Calculated properties

harmonic transition-state theory on RPBE//rev-vdW-DF2 run on dissociation step *CHCHCCH → *C2H2 + *CHC on the (110) facet of Mo finished: log10 of the forward rate constant in s⁻¹ at 200 °C = 8.4, log10 of the forward rate constant in s⁻¹ at 300 °C = 9.2, log10 of the forward rate constant in s⁻¹ at 400 °C = 9.8, 300 °C reverse rate constant per site at unit coverages, log10(k/s⁻¹) = 0.4
ωB97M-V without VV10//ωB97X-D3(BJ) run on gaseous Ir(hfac)(C2H4), name: (ethylene)(hexafluoroacetylacetonato)iridium (remark: not checked against measurements) finished: mean static electronic polarisability = 20.8 Å3